| Compound | Space group | Case | Method | Result |
|---|---|---|---|---|
| WSe2 (tungsten diselenide) | - | sheet | HSEsol | valence band maximum below the vacuum level 5.56 eV |
| AlB2N3 | P3m1 | (11-20) facet, 6.9 Å thick layer | PBEsol | average nearest-neighbor distance ⟨dNN⟩ 1.562 angstrom; film thickness (nucleus to nucleus) 6.016 angstrom; minimum interatomic distance 1.441 angstrom |
| HfSi (hafnium monosilicide) | - | (100) film, ≈10 Å thick, Hf → Zr substitution at the outermost Hf sites | PBE | calculated energy gap 0.00 eV |
| YTaSi2 | Pmc21 | - | PBEsol | N(E) within ~0.2 eV of EF 0.268 states/eV per atom |